DFT results

r²SCAN run on U9C3P2S4 in P-3m1 finished: formation energy from the elements = -1.15 eV atom⁻¹